Computed values

[HSE06] Cs3KRb2O6 [Imm2], +2.4% biaxial strain in (001), no Poisson relaxation: mean nearest-neighbour (NN) spacing = 2.186 Å, shortest Rb nearest-neighbour distance = 2.837 Å, maximum first-shell bond length around rubidium = 3.191 Å
[r2SCAN] NbRu5Ge4 [P4/mmm], lattice parameters set to NbRu5Si4 values: mean nearest-neighbour (NN) spacing = 2.533 Å, ⟨dNN⟩ (Ge site, 8-fold coordination) = 2.530 Å
[r2SCAN] CdPb3S3Se [Pmmm], lattice parameters set to MgPb3S3Se values: mean nearest-neighbour (NN) spacing = 2.851 Å, ⟨dNN⟩ (Cd site, 6-fold coordination) = 2.841 Å
[PBEsol] SrLaZnNbO6 [P1], lattice parameters set to BaLaZnNbO6 values: mean nearest-neighbour (NN) spacing = 2.086 Å, ⟨dNN⟩ (Sr site, 12-fold coordination) = 2.869 Å
[r2SCAN] Hf2Ru2SiGe3 [Amm2], on the lattice of Hf2Ni2SiGe3: mean nearest-neighbour (NN) spacing = 2.408 Å, ⟨dNN⟩ (Ru site, 5-fold coordination) = 2.357 Å
[PBEsol] Ni2MnSb [Fm-3m], on the lattice of Ni2MnGa: mean nearest-neighbour (NN) spacing = 2.474 Å, ⟨dNN⟩ (Sb site, 8-fold coordination) = 2.474 Å
[PBEsol] NpPd2Si2 [I4/mmm], +3.6% biaxial strain in (110), no Poisson relaxation (remark: not the ground state): mean nearest-neighbour (NN) spacing = 2.581 Å, shortest Si nearest-neighbour distance = 2.404 Å, maximum first-shell bond length around silicon = 2.507 Å
[HSE06] Ge4SeTe3 [Cm], [010], [001] shear strain component = +3.6%: mean nearest-neighbour (NN) spacing = 2.707 Å, shortest Te nearest-neighbour distance = 2.780 Å, maximum first-shell bond length around tellurium = 3.404 Å
[HSE06+D3] As4Se5 [P21/m], on the lattice of As4S5: mean nearest-neighbour (NN) spacing = 2.380 Å, ⟨dNN⟩ (Se site, 2-fold coordination) = 2.385 Å
[r2SCAN] Ta11NbCr4 [Pm-3m], under uniaxial strain of +2% in the [111] direction, other dimensions fixed: mean nearest-neighbour (NN) spacing = 2.773 Å, shortest Nb nearest-neighbour distance = 2.771 Å, maximum first-shell bond length around niobium = 2.813 Å
[PBEsol] Fe3PdNi12 [P4/mmm], [001], [110] shear strain component = +3%: mean nearest-neighbour (NN) spacing = 2.430 Å, shortest Ni nearest-neighbour distance = 2.407 Å, maximum first-shell bond length around nickel = 2.592 Å
[r2SCAN] Rh3Au [Cmmm], lattice parameters set to Pt3Au values: mean nearest-neighbour (NN) spacing = 2.807 Å, ⟨dNN⟩ (Rh site, 12-fold coordination) = 2.818 Å